Computed values

α-quartz SiO$_{2}$ in P3$_{2}$21, #154, F interstitial adjacent to a H interstitial, ground-state configuration in each charge state
functional: r2SCAN meta-GGA
remark: not checked against measurements
algebraically smallest eigenvalue of P$_{ij}$, the elastic dipole tensor, in the 0 charge state (positive if the crystal expands): 2.9 eV
median of the three elastic dipole tensor eigenvalues for the defect with charge 0 (positive when the crystal tends to expand): 7.9 eV
largest principal value of the elastic dipole tensor in charge state 0 (positive for lattice expansion): 10.8 eV

4H-SiC, B replacing C adjacent to B replacing C, ground-state configuration in each charge state
functional: DD-r2SCAN
remark: not checked against measurements
lowest of the three principal elastic dipole components, charge -1, Fermi level pinned to the VBM (positive = lattice dilation): 4.2 eV
second-largest principal value of the elastic dipole tensor P$_{ij}$ at q = -1 with the Fermi level at the valence band edge (positive sign for expansion): 17.5 eV
largest elastic dipole eigenvalue at charge -1, Fermi energy at the valence-band maximum (positive if the lattice expands): 21.3 eV

α-Ti, N interstitial, at the global minimum of its migration energy profile
functional: DFT (PBEsol)
remark: this method missed its lab check
lowest principal elastic dipole moment (positive sign: defect expands the lattice): 3.1 eV
median of the three elastic dipole tensor eigenvalues (positive when the crystal tends to expand): 3.1 eV
highest principal component of the elastic dipole tensor, P$_{max}$ (positive for expansion of the host): 4.6 eV

HfZrO4 in Pc, Mg on Hf's site next to N on O's site, an ordered alloy, in its lowest form at each charge
functional: r2SCAN meta-GGA
remark: the supercell may bias an open shell's anisotropy; not checked against measurements
lowest of the three principal elastic dipole components, charge +2, Fermi level pinned to the VBM (positive = lattice dilation): -1.5 eV
second-largest principal value of the elastic dipole tensor P$_{ij}$ at q = +2 with the Fermi level at the valence band edge (positive sign for expansion): 4.7 eV
largest elastic dipole eigenvalue at charge +2, Fermi energy at the valence-band maximum (positive if the lattice expands): 11.3 eV